Computed values

Within WC, hexagonal close-packed Os is found to have a DOS near E_F (about ±0.2 eV) of 0.588 states/eV per atom, a ħω_p (directional average) of 8.607 eV, a Drude ħω_p (ab-plane component) of 8.120 eV, an intraband plasma energy for polarisation parallel to the c axis of 9.506 eV, a directionally averaged resistivity–mean free path product of 5.482 10⁻¹⁶ Ω m² and a bulk resistivity × MFP, basal plane of 6.338 10⁻¹⁶ Ω m².

CdSe (P63/mmc) was studied in PBE, where its DOS near E_F (about ±0.2 eV) equals 0.020 states/eV per atom and its energy relative to wurtzite equals 176.5 meV/atom.

Within WC, Mo3Al (Immm) is found to have a DOS near E_F (about ±0.2 eV) of 0.750 states/eV per atom and an average v_F of 3.800 10⁵ m/s.

Al was studied in rSCAN, where its DOS near E_F (about ±0.2 eV) equals 0.358 states/eV per atom and its average v_F equals 15.38 10⁵ m/s.

PdTe2 (P-3m1) (-3% uniaxial strain along [11-20]) was studied in WC, where its DOS near E_F (about ±0.2 eV) equals 0.504 states/eV per atom, its average v_F equals 6.890 10⁵ m/s, its strain-induced change in total energy equals 4.563 meV/atom and its uniaxial stress (+ tensile, − compressive) equals -1.954 GPa.

rock-salt LaSe was studied in PBE, where its DOS near E_F (about ±0.2 eV) equals 0.643 states/eV per atom, its average v_F equals 6.408 10⁵ m/s, its Hill-averaged shear modulus G_H equals 32.21 GPa, its aggregate Young's modulus Y (VRH) equals 83.70 GPa, its second-order elastic constant C11 equals 170.0 GPa and its second-order elastic constant C12 equals 19.24 GPa.

Within BLYP, Al₂BSb₃ (P3m1) is found to have a DOS near E_F (about ±0.2 eV) of 0.044 states/eV per atom.

Within r²SCAN, Pt is found to have a DOS near E_F (about ±0.2 eV) of 1.741 states/eV per atom, an average v_F of 4.296 10⁵ m/s, a Hill-averaged shear modulus G_H of 52.00 GPa, an aggregate Young's modulus Y (VRH) of 146.7 GPa, a second-order elastic constant C11 of 330.7 GPa and a second-order elastic constant C12 of 244.3 GPa. Measurements on it find a shear modulus of 64 GPa (approximate, depends on sample preparation), a Young's modulus of 170 GPa (fcc, 293 K), a C11 of 346 GPa (single crystal) and a C12 of 250.7 GPa (single crystal, 300 K).